{"compound": "Sc2In2SeS3Te2", "system": "nanosheet", "method": "hybrid DFT (HSE06)", "remark": "doubtful", "ionization potential (IP) [eV]": 6.0}
{"compound": "HfSn2S4Se2", "system": "nanosheet, -1.2% biaxial strain in its plane", "method": "DFT-PBE", "remark": "doubtful", "ionization potential (IP) [eV]": 6.3}
{"compound": "Ge4P2BrCl", "system": "nanosheet, +1.5% uniaxial strain in its plane, at right angles to a shortest lattice vector", "method": "DFT (r2SCAN)", "remark": "doubtful", "ionization potential (IP) [eV]": 5.6}
{"compound": "TiSSe", "system": "nanosheet", "method": "DFT (LDA)", "remark": "doubtful", "ionization potential (IP) [eV]": 6.4}